First-principles data

CuHgSI (space group Pna21); r2SCAN; net spin moment 0.00 μB per atom
K2HfF6 (space group C2/c); r2SCAN; net spin moment 0.00 μB per atom
monoclinic CrRh2Te4 (space group C2/m, #12); r2SCAN; net spin moment 0.00 μB per atom
Pd2CuIn (space group I4/mmm); r2SCAN; net spin moment 0.00 μB per atom